Computed values

compound, symmetry, case, method, remark, result
Sr2Ga2Al2TeS7, Cm, +1.2% uniaxial strain along [100], r²SCAN, -, length of lattice vector a 10.99 Å; b-axis lattice constant 10.62 Å; lattice constant c 6.033 Å; density 3.401 g/cm³; mean nearest-neighbor separation 2.411 Å; minimum first-shell distance around S 2.265 Å
trigonal Zn₂SSe, "P3m1, No. 156", +2.25% uniaxial strain along [0001], r²SCAN, -, average volume per atom 21.4 Å^3/atom
tetragonal ZrAgGa, "I4mm, No. 107", -, OFR2, -, average volume per atom 17.7 Å^3/atom
trigonal CdHgZn₂Te₄, "P3m1, No. 156", -, HSE06, -, lowest zone-center optical phonon frequency (negative if imaginary) 22.78 cm⁻¹
trigonal CaInGe, "P3m1, No. 156", -, RPA@r²SCAN, -, E_form -0.36 eV per atom
monoclinic La₃Fe₆Si₂Ge, "C2/m, No. 12", -, optB88-vdW, doubtful: it includes the strain energy of another functional's geometry, E_form -0.33 eV per atom
monoclinic silver(II) fluoride, "P2₁/c, No. 14", +0.5% biaxial strain in the (001) plane, PET-OMat-S (machine-learned potential), without LO-TO splitting, maximum zone-center phonon frequency (no LO-TO splitting) 438 cm⁻¹
rhombohedral Bi₃SbSe₃Te₃, "R3m, No. 160", -, sX-LDA, -, calculated band gap 0.53 eV
tetragonal W₂AlSi₃, "P4mm, No. 99", -, PET-OMat-S (machine-learned potential), -, E_form -0.28 eV per atom
Al4Ga2N3P3, Cm, -, r²SCAN, doubtful: it includes the strain energy of another functional's geometry, enthalpy of mixing ΔH_mix from the R3m end members Al₂NP and Ga₂NP -2.540 meV/atom
rock-salt aluminum phosphide, -, -, r²SCAN, -, average volume per atom 16.1 Å^3/atom
orthorhombic Ba₂HfTiRh₂P₄, "C222, No. 21", -, HSE12, -, average volume per atom 21.2 Å^3/atom